HSE06 run on orthorhombic As2 B1 In2 Sb1 [Imm2], uniaxial [100] strain of -0.5% finished: theoretical bandgap energy = 0.00 eV
r²SCAN run on rhombohedral Cu1 Pd2 Sn4 [R-3m], (11-20) biaxial strain, ε = +2% finished: D(E) averaged from about 0.2 eV below to about 0.2 eV above E_F = 0.363 states/eV per atom, E_strained − E_unstrained = 5.567 meV/atom, half-trace of the in-plane stress tensor (compression negative) = 2.057 GPa
HSE06+D3 run on CO2-III [Cmce], pressurized to 0.5 GPa finished: theoretical direct band gap = 8.863 eV, direction-averaged hole mass m_h (harmonic mean) = 2.775 m_0
PBEsol run on orthorhombic C1 Hf2 Zn1 [Cmcm] finished: D(E) averaged from about 0.2 eV below to about 0.2 eV above E_F = 0.403 states/eV per atom
SevenNet-0 (machine-learned potential) run on Rb2LaLuTe4 [P2/m] finished: bulk modulus K = 22 GPa
PBEsol run on tetragonal Cu3 Pt2 [I4/mmm] finished: D(E) averaged from about 0.2 eV below to about 0.2 eV above E_F = 0.560 states/eV per atom
BEEF-vdW run on cubic Al1 Co2 Ge1 [Fm-3m] finished: lowest optical phonon frequency at Γ (imaginary shown as negative) = 198.2 cm-1
PET-OMat-S (machine-learned potential) run on triclinic B2 Co1 Fe1 [P1] finished: formation energy per atom = -0.36 eV/atom
PBEsol+DMFT run on cubic Cr4 In1 Ni1 Se8 [F-43m], uniaxial [001] strain of +0.75% finished: maximum dynamically screened moment of a d shell in the paramagnetic state = 3.249 Bohr magnetons, maximum equal-time d-shell moment = 3.463 Bohr magnetons
CHGNet 0.3.0 (machine-learned potential) run on tetragonal Al5 Co1 Ni3 Pt1 [I4mm], (001) biaxial strain, ε = -1.5% finished: V/N = 12.4 Å^3/atom
r2SCAN+D3(BJ) run on monoclinic S8 Sn1 Ta2 W1 [Cm], pressurized to 4 GPa finished: a = 23.94 angstrom, b-axis lattice constant = 3.321 angstrom, lattice parameter c = 5.762 angstrom, mass per unit volume = 6.875 g/cm3, average distance from each atom to its closest neighbor = 2.441 angstrom, minimum distance from Ta to its nearest neighbors = 2.432 angstrom
r²SCAN run on cubic Cu3 O4 Sr1 [Pm-3n], keeping the CaCu3O4 lattice finished: theoretical bandgap energy = 0.00 eV
r²SCAN run on rhombohedral Co9 Ta2 W1 [R3m] finished: V/N = 11.5 Å^3/atom
r²SCAN run on Ag2AuSb4 [C2/m] finished: V/N = 25.0 Å^3/atom
revM06 run on chalcopyrite CdSiAs2 [I-42d], -0.75% biaxial strain in the (100) plane finished: theoretical bandgap energy = 2.84 eV [experimental value: unstrained CdSiAs2 (chalcopyrite, I-42d): band gap = 1.6 eV (298 K)]
HSE06 run on monoclinic Au1 Cu1 Mg3 Y2 [C2], atomic ordering with Amm2 symmetry finished: D(E) averaged from about 0.4 eV below to about 0.4 eV above E_F = 0.504 states/eV per atom
HSE06+D3(BJ) run on monoclinic Ag1 F6 S16 Sb1 [C2/c], pressurized to 0.5 GPa (remark: without LO-TO splitting) finished: top zone-centre optical mode = 659 cm-1
PET-MAD-S 1.6 (machine-learned potential) run on trigonal Sb1 Se2 [P-3m1] (remark: doubtful: it includes the strain energy of another functional's geometry) finished: energy relative to the C2/m phase = 51.82 meV/atom
PBE run on tetragonal In1 Mn2 Sm2 [P4/mbm] finished: formation energy per atom = -0.01 eV/atom
r2SCAN+rVV10 run on trigonal Se6 Sn1 Zr2 [P-31m] finished: V/N = 26.3 Å^3/atom
BEEF-vdW run on tetragonal Au1 Co2 Cu1 N1 [P4/mmm] (remark: not the ground state) finished: formation energy per atom = 0.18 eV/atom
HSE06 run on tetragonal B1 Cr2 [I4/mcm] finished: theoretical bandgap energy = 0.00 eV [experimental value: band gap = 0 eV (tetragonal, metallic, no gap)]
RPA@PBEsol run on tetragonal Ga1 Ni3 [I4/mmm] (remark: doubtful: it includes the strain energy of another functional's geometry) finished: formation energy per atom = -0.28 eV/atom
PBEsol+D3(BJ) run on trigonal Al4 Ga3 In1 N8 [P3m1] finished: theoretical bandgap energy = 1.40 eV